* Y-Ta co-doped m-ZrO2 (P21/c), 3.12 cat% Y and 3.12 cat% Ta, relaxed lattice parameters and positions (zero stress), one Zr30YTaO64 SQS, no configurational averaging: HSE06 on r2SCAN+rVV10 geometries (remark: not checked against measurements) energy relative to the polar Pca21 phase -58.6 meV per formula unit
* Sm-doped monoclinic Hf0.5Zr0.5O2 (P21/c) with Sm on 12.5% of cation sites and charge-compensating vacancies on 3.12% of O sites, relaxed lattice parameters and positions (zero stress), one Hf14Zr14Sm4O62 SQS, no configurational averaging: LDA (remark: not checked against measurements; the polar phase is strongly distorted) energy relative to the polar Pca21 phase -5.8 meV per formula unit
* Hf0.5Zr0.5O2:N in the monoclinic P21/c phase, N on 6.25% of the anion sublattice, compensating V_O on 3.12% of sites, relaxed lattice parameters and positions (zero stress), one Hf16Zr16O58N4 SQS, no configurational averaging: LDA (remark: not checked against measurements) energy relative to the polar Pca21 phase -46.3 meV per formula unit
* tetragonal (P42/nmc) HfO2 with Ba on 3.12% of the cation sites and compensating vacancies on 1.56% of the O sites, stress-free, one quasi-random Hf31BaO63 cell: r²SCAN (remark: the same calculation in r2SCAN+rVV10 missed its lab check; the tetragonal cell is distorted, and is tetragonal only on average) energy relative to the polar Pca21 phase 58.3 meV per formula unit
* tetragonal P42/nmc phase of ZrO2 with La (6.25% of cation sites) and Gd (6.25% of cation sites), charge-balanced by vacancies on 3.12% of the O sublattice, relaxed lattice parameters and positions (zero stress), one Zr28La2Gd2O62 SQS, no configurational averaging: r2SCAN+rVV10 (remark: this method missed its lab check; the polar phase is strongly distorted) energy relative to the polar Pca21 phase -33.7 meV per formula unit
* Sr-doped monoclinic Hf0.5Zr0.5O2 (P21/c) with Sr on 9.38% of cation sites and charge-compensating vacancies on 4.69% of O sites, relaxed lattice parameters and positions (zero stress), one Zr15Hf14Sr3O61 SQS, no configurational averaging: HSE06 on r2SCAN+rVV10 geometries (remark: not checked against measurements) energy relative to the polar Pca21 phase -35.3 meV per formula unit
* C-substituted Pbca HfO2 (antipolar orthorhombic), C/(all cations) = 3.12%, relaxed lattice parameters and positions (zero stress), one Hf31CO64 SQS, no configurational averaging: r2SCAN+rVV10 (remark: not checked against measurements) energy relative to the polar Pca21 phase -15.2 meV per formula unit
* Al-doped monoclinic ZrO2 (P21/c) with Al on 18.8% of cation sites and charge-compensating vacancies on 4.69% of O sites, relaxed lattice parameters and positions (zero stress), one Zr26Al6O61 SQS, no configurational averaging: HSE06 on r2SCAN+rVV10 geometries (remark: not checked against measurements; the polar phase is strongly distorted) energy relative to the polar Pca21 phase -87.3 meV per formula unit
* tetragonal (P42/nmc) ZrO2 co-doped with 6.25 at.% Y and 6.25 at.% Ta (cation basis), relaxed lattice parameters and positions (zero stress), one Zr28Y2Ta2O64 SQS, no configurational averaging: PBEsol (remark: the same calculation in r2SCAN+rVV10 missed its lab check) energy relative to the polar Pca21 phase 17.7 meV per formula unit
* gadolinium-doped tetragonal Hf0.5Zr0.5O2 (space group P42/nmc) with Gd on 18.8% of its cation sites and compensating vacancies on 4.69% of its O sites, relaxed lattice parameters and positions (zero stress), one Hf13Zr13Gd6O61 SQS, no configurational averaging: r²SCAN (remark: the same calculation in r2SCAN+rVV10 missed its lab check; the polar phase is strongly distorted; a more distorted form of the stress-free polar phase is lower; the tetragonal cell is distorted, and is tetragonal only on average; nearer to cubic than to tetragonal) energy relative to the polar Pca21 phase -74.7 meV per formula unit
* monoclinic (P21/c) HfO2 with Gd on 3.12% of the cation sites and Nb on 3.12% of the cation sites, stress-free, one quasi-random Hf30GdNbO64 cell: r²SCAN (remark: not checked against measurements) energy relative to the polar Pca21 phase -55.9 meV per formula unit
* antipolar o-HfO2 (Pbca) with 6.25% of cation sites occupied by La and 3.12% by W, relaxed lattice parameters and positions (zero stress), one Hf29La2WO64 SQS, no configurational averaging: r2SCAN+rVV10 (remark: not checked against measurements) energy relative to the polar Pca21 phase -19.9 meV per formula unit
* P21/c-phase ZrO2 doped with tin (3.12% of cations) and containing uncompensated oxygen vacancies (3.12% of oxygen sites), relaxed lattice parameters and positions (zero stress), one Zr31SnO62 SQS, no configurational averaging: r2SCAN+rVV10 (remark: not checked against measurements) energy relative to the polar Pca21 phase -36.3 meV per formula unit
* tetragonal (P42/nmc) HfO2 co-doped with 3.12 at.% In and 3.12 at.% Nb (cation basis), relaxed lattice parameters and positions (zero stress), one Hf30InNbO64 SQS, no configurational averaging: LDA (remark: the same calculation in r2SCAN+rVV10 missed its lab check) energy relative to the polar Pca21 phase 64.6 meV per formula unit
* tetragonal (P42/nmc) ZrO2 with Al on 3.12% of the cation sites, Ga on 3.12% of the cation sites and compensating vacancies on 1.56% of the O sites, stress-free, one quasi-random Zr30AlGaO63 cell: r2SCAN+rVV10 (remark: this method missed its lab check) energy relative to the polar Pca21 phase -6.2 meV per formula unit
* Te:HfO2 in the non-polar Pbcn phase, 12.5% Te on cation sites, relaxed lattice parameters and positions (zero stress), one Hf28Te4O64 SQS, no configurational averaging: r2SCAN+rVV10 (remark: not checked against measurements) energy relative to the polar Pca21 phase 72.8 meV per formula unit